With optB88-vdW//r2SCAN+rVV10, we obtain for the reaction WCl5 → WCl4* + Cl* at a full inhibitor layer of acetic acid (bound by AcOH → C2H3O2* + ½ H2; 5.6 per nm²) on clean (100)-oriented TiN surface (1.78 nm² supercell) (remark: not checked against measurements; a higher saddle may lie on the way; the adsorbed precursor is ionized, so this holds only at about one per cell) a ΔE‡ (from the adsorbed state) of 2.91 eV. Calculations on the reaction Si (adatom) + Ge (top layer) → Si (top layer) + Ge (adatom) (an adatom's exchange into the top layer) on otherwise bare Si(001)-2×1 surface with a full top layer of Ge atoms (2.36 nm² surface cell) with r2SCAN+rVV10 (remark: not checked against measurements) yield an activation energy barrier (Ea) of 0.95 eV and an energy barrier of the reverse step of 0.97 eV. With ωB97M-V//r2SCAN+rVV10 with a CCSD(T) cluster correction, we obtain for the reaction O-Si(nPr)Cl2* + H2O + H2O → O-Si(nPr)Cl(OH)* + HCl + H2O (co-reactant's ligand exchange; following O-H* + Si(nPr)Cl3 → O-Si(nPr)Cl2* + HCl; the grafted Si is bonded to one O of the surface) on α-cristobalite SiO2(101) surface with a single-silanol density of 4.9 nm⁻² (1.63 nm² surface cell) (remark: r2SCAN+rVV10 missed its lab check on barriers; a higher saddle may lie on the way; a lower path may exist) a transition-state energy relative to the adsorbed state of 0.91 eV, a transition state energy with respect to the isolated reactants of -0.19 eV, a ΔE‡_rev (adsorbed products) of 0.78 eV and an overall energy barrier including desorption (largest rise from any state to a later one) of 1.05 eV. Calculations on the etch step (*Si)2SiF2 + HF(g) → (*Si)SiF3 + *SiH (HF breaking the Si-Si back bond; once the site has reacted with 1 F2) on Si(100)-(2×1), with one F on each dimer atom (1.18 nm² cell) with ωB97M-V//r2SCAN+rVV10 with a CCSD(T) cluster correction (remark: r2SCAN+rVV10 missed its lab check on barriers) yield a ΔE‡ relative to the adsorbed state of 1.76 eV, a TS energy relative to separated reactants of 1.44 eV, an Eb,rev of 2.75 eV and an effective barrier, defined as the largest rise from any state to a later state of 1.76 eV. Calculations on the reaction PH3 → PH2* + H* (with the H going to the surface's N, opening one of the surface's Si-N bonds) on amorphous Si3N4 with 4.3 NH2 and 4.3 NH per 100 Å² of surface (1.16 nm² supercell) with optB88-vdW//r2SCAN+rVV10 (remark: r2SCAN+rVV10 missed its lab check on barriers; an unconfirmed saddle; its edge-sharing tetrahedra may be unusually reactive; one patch of a glass that a learned potential made; the saddle may be that of another motion; the slab has a lower form) yield a ΔE‡ (from the adsorbed state) of 1.10 eV and a TS energy relative to separated reactants of 0.71 eV.